We ran r²SCAN on Fe2CuGe2 (space group Pmma, orthorhombic) and found that its electron occupation of the 4p subshell per germanium atom is 3.0 and its centroid of the occupied Ge 4p PDOS (EF = 0) is -3.89 eV.
When La2Ni4IrSb3 (space group P-4m2) is calculated with r²SCAN, the electron occupation of the 5d subshell per iridium atom is 8.1, the centroid of the occupied Ir 5d PDOS (EF = 0) is -2.53 eV, the electron occupation of the 5s subshell per antimony atom is 1.5, the centroid of the occupied Sb 5s PDOS (EF = 0) is -10.25 eV, the electron occupation of the 5p subshell per antimony atom is 3.6 and the centroid of the occupied Sb 5p PDOS (EF = 0) is -3.79 eV.
When GdNiGa4 (space group Cmcm) is calculated with r²SCAN, the electron occupation of the 4s subshell per gallium atom is 1.1, the centroid of the occupied Ga 4s PDOS (EF = 0) is -6.59 eV, the electron occupation of the 4p subshell per gallium atom is 2.1 and the centroid of the occupied Ga 4p PDOS (EF = 0) is -3.70 eV.
When SrGaGe3 (space group P21/m, monoclinic) is calculated with r²SCAN, the electron occupation of the 4p subshell per germanium atom is 3.0 and the centroid of the occupied Ge 4p PDOS (EF = 0) is -3.23 eV.
When Ta2Nb6W (space group P-1, triclinic) is calculated with r²SCAN, the electron occupation of the 5d subshell per tantalum atom is 3.9, the centroid of the occupied Ta 5d PDOS (EF = 0) is -1.67 eV, the electron occupation of the 4d subshell per niobium atom is 4.3, the centroid of the occupied Nb 4d PDOS (EF = 0) is -1.73 eV, the electron occupation of the 5d subshell per tungsten atom is 4.9 and the centroid of the occupied W 5d PDOS (EF = 0) is -1.99 eV.
We ran r²SCAN+rVV10 on Ba8P5At (space group I-4, tetragonal) and found that its electron occupation of the 5p subshell per barium atom is 6.0, its DOS-weighted average of E − E_VBM over occupied Ba 5p states is -13.07 eV, its electron occupation of the 3p subshell per phosphorus atom is 5.0, its DOS-weighted average of E − E_VBM over occupied P 3p states is -0.75 eV, its electron occupation of the 6p subshell per astatine atom is 5.7 and its DOS-weighted average of E − E_VBM over occupied At 6p states is -3.99 eV.
We ran r²SCAN on columbite-type magnesium metaniobate and found that its electron occupation of the 4d subshell per niobium atom is 2.5, its DOS-weighted average of E − E_VBM over occupied Nb 4d states is -3.38 eV, its electron occupation of the 2p subshell per oxygen atom is 4.9 and its DOS-weighted average of E − E_VBM over occupied O 2p states is -2.08 eV.
We ran r²SCAN on Y4IrAg3 (space group R-3m, rhombohedral) and found that its electron occupation of the 4d subshell per yttrium atom is 2.1, its centroid of the occupied Y 4d PDOS (EF = 0) is -2.13 eV, its electron occupation of the 5d subshell per iridium atom is 8.1, its centroid of the occupied Ir 5d PDOS (EF = 0) is -2.53 eV, its electron occupation of the 4d subshell per silver atom is 9.7 and its centroid of the occupied Ag 4d PDOS (EF = 0) is -5.28 eV.